With rev-vdW-DF2, we obtain for the band of the O-H stretch of OH bonded to La (2 modes per cell) at the reacting site before the step La-O-H* + Hf(NMe2)4 → La-O-Hf(NMe2)3* + HNMe2 (earlier: LaCp3 binds at O-H and loses Cp as CpH, then H2O replaces the grafted group's Cp with OH, releasing CpH (twice)) on α-cristobalite SiO₂(101) surface with 4.9 single silanol groups per nm² (1.6 nm² surface cell) (remark: such values missed their lab check in r2SCAN+rVV10; other bonds also changed, which the equation doesn't show) a harmonic band position averaged over modes with intensities as weights of 3739 cm-1.